First-principles data

| formula | space group | system | functional | result |
|---|---|---|---|---|
| MgTe3O8 | #15 | - | HSE06 hybrid DFT | atomic volume 12.5 Å³ per atom |
| ordered Hf0.5Ti0.5Ir3 | #123 | (111) slab | r2SCAN meta-GGA | surface energy 2.93 J m⁻² |
| stillwellite-type BaBAsO5 | - | - | r2SCAN meta-GGA | formation energy from the elements -2.40 eV atom⁻¹ |
| Hf-Co-Zn compound Hf3Co4Zn | #166 | - | r2SCAN meta-GGA | compression modulus 159 GPa |